1. PtCoPAs (Pmm2), on the lattice of CoNiPAs: r2SCAN meta-GGA density of states within about 0.2 eV of the Fermi level 0.462 states/eV per atom
2. Ta2S5 (Cmmm), at 4.5 GPa: r2SCAN meta-GGA density of states within about 0.2 eV of the Fermi level 0.464 states/eV per atom
3. C49-titanium disilicide, -2% uniaxial strain along [010]: DFT (PBE) density of states within about 0.2 eV of the Fermi level 0.270 states/eV per atom, energy relative to the unstrained cell 3.375 meV/atom, uniaxial stress, positive in tension -3.621 GPa
4. Sr2ZrRuO6 (I4/m): DFT (PBEsol) density of states within about 0.2 eV of the Fermi level 0.261 states/eV per atom, spin polarisation near the Fermi level -91.72 %, largest spin moment on one atom 1.387 μB
5. ordered K0.5Na1.5Ga3 (I4mm), -1.5% biaxial strain in the (001) plane: DFT-LDA (remark: doubtful: the k-mesh, or the interpolation on it, may be too coarse) density of states within about 0.2 eV of the Fermi level 0.080 states/eV per atom
6. Sc2Ni2SnS (R3m), -1% biaxial strain in the (0001) plane: DFT-LDA (remark: doubtful) density of states within about 0.2 eV of the Fermi level 0.132 states/eV per atom
7. NaAgB2C2 (P-3m1), on the lattice of CuAgB2C2: DFT (PBEsol) density of states within about 0.2 eV of the Fermi level 0.236 states/eV per atom
8. AlB2-type NbB2 (P6/mmm), +2.4% biaxial strain in the (0001) plane, other dimensions held: optB88-vdW density of states within about 0.2 eV of the Fermi level 0.370 states/eV per atom, mean Fermi velocity 7.590 10⁵ m/s, energy relative to the unstrained cell 21.84 meV/atom, mean in-plane stress, positive in tension 14.71 GPa
9. In3GaSbBi3 (Pmm2): DFT (PBEsol) (remark: doubtful) density of states within about 0.2 eV of the Fermi level 0.303 states/eV per atom
10. hcp ruthenium (P6_3/mmc), -2.4% biaxial strain in the (10-10) plane: PW91 density of states within about 0.2 eV of the Fermi level 0.794 states/eV per atom, mean Fermi velocity 6.827 10⁵ m/s, energy relative to the unstrained cell 34.47 meV/atom, mean in-plane stress, positive in tension -17.63 GPa
11. Ba2FeTaO6 (P4/mmm): MS2 (remark: not the ground state) density of states within about 0.2 eV of the Fermi level 0.266 states/eV per atom, spin polarisation near the Fermi level -27.70 %, largest spin moment on one atom 2.078 μB
12. SbTe (P6_3/mmc): AM05 (remark: doubtful) density of states within about 0.2 eV of the Fermi level 0.727 states/eV per atom